DFT results

Task: estimate the DFT (r2SCAN) result for Ga12Al6Sn (space group R-3m).
Answer: plasma frequency ω$_{p}$ 6.20 eV, r.m.s. Fermi speed 9.18 ×10⁵ m/s, product of resistivity and mean free path 12.4 ×10⁻¹⁶ Ω m², smallest principal plasma frequency 6.13 eV, ω$_{p}$,max 6.34 eV and ρλ product along the best axis 11.8 ×10⁻¹⁶ Ω m²

Q: What does DFT (r2SCAN) give for Ca$_{3}$Pt$_{7}$Ga$_{2}$ (space group #166)?
A: The plasma frequency ω$_{p}$ is 2.97 eV, the r.m.s. Fermi speed is 4.22 ×10⁵ m/s, the product of resistivity and mean free path is 25.1 ×10⁻¹⁶ Ω m², the smallest principal plasma frequency is 2.75 eV, the ω$_{p}$,max is 3.37 eV and the ρλ product along the best axis is 19.6 ×10⁻¹⁶ Ω m².

Task: estimate the r2SCAN+U result for CuCoIrO$_{6}$ (space group #2).
Answer: plasma frequency ω$_{p}$ 0.67 eV, r.m.s. Fermi speed 0.64 ×10⁵ m/s, product of resistivity and mean free path 77.1 ×10⁻¹⁶ Ω m², smallest principal plasma frequency 0.48 eV, ω$_{p}$,max 0.89 eV and ρλ product along the best axis 49.6 ×10⁻¹⁶ Ω m²

Task: estimate the DFT (r2SCAN) result for YFe$_{4}$Si$_{6}$ (space group #121).
Answer: plasma frequency ω$_{p}$ 0.19 eV, r.m.s. Fermi speed 0.99 ×10⁵ m/s, smallest principal plasma frequency 0.18 eV and ω$_{p}$,max 0.20 eV